Simulation summary

1. bare Ni(111), ordered monolayer of the amine C18H39N (R-NH2 → RNH2*, R = octadecyl), 5.5 molecules per nm², 2 per cell: BEEF-vdW on rev-vdW-DF2 geometries (remark: not checked against measurements; uncertain by about 0.2 μB) change in slab spin moment due to the molecular overlayer (ferromagnetic state) -0.2 μB per molecule